{"compound": "OH adsorbed at the bare WC(0001) surface terminated by W atoms", "system": "molecular adsorption, coverage 1.14 nm⁻²", "method": "RPBE", "remark": "at best metastable, as a reacted form is lower in r2SCAN+rVV10", "minimum O-W distance between adsorbate O and surface W [angstrom]": 2.20}